According to PBE+D3(BJ), a 2D slab of Hf2ZrS6 (C2/m, no. 12) (N = 2 layers) has an average nearest-neighbor distance ⟨dNN⟩ of 2.545 Å, a distance between the outermost atomic planes of 8.697 Å and a mean spacing of neighbouring layers of 5.776 Å.
According to PBE, a (11-20)-oriented surface of In2Ga2AlP5 (R3m, no. 160) (film thickness 6.0 Å) has an average nearest-neighbor distance ⟨dNN⟩ of 2.416 Å, a height difference between the highest and lowest nuclei in the film of 4.743 Å and a separation of the closest pair of atoms of 2.338 Å.